{"compound": "CoNiCuAl3", "space_group": "P3m1", "system": "+0.8% biaxial strain in the (11-20) plane", "method": "GGA-PBEsol", "theoretical band gap [eV]": 0.0}
{"compound": "BaInZnGa2", "space_group": "F222", "method": "OFR2", "theoretical band gap [eV]": 0.0}
{"compound": "magnesium metaphosphate (MgP2O6)", "space_group": "P-31m", "system": "on the lattice of MgAs2O6", "method": "r2SCAN0", "theoretical band gap [eV]": 7.1}
{"compound": "MgZrPdAl", "space_group": "F-43m", "system": "on the lattice of MgZrPdZn", "method": "HSEsol+SOC", "theoretical band gap [eV]": 0.0}